| Compound | Case | Functional | Remark | Result |
|---|---|---|---|---|
| SiC/t-MoSi2(112) (Si-terminated) | - | rev-vdW-DF2 | the surface itself rearranges | net Bader charge of the adsorbate -1.57 e; work function change upon adsorption at one adsorbate per 1.24 nm² 0.18 eV; largest harmonic frequency of the adsorbed species 787 cm^-1 |
| MoOCl4 adsorbed on amorphous SiO2 with 4.1 Si-CH3 per nm² | coverage 0.69 per nm², intact | r2SCAN+rVV10 | one small patch, and a learned potential made the glass | net Bader charge of the adsorbate -0.01 e; vacuum-level change caused by the adsorbate 0.17 eV |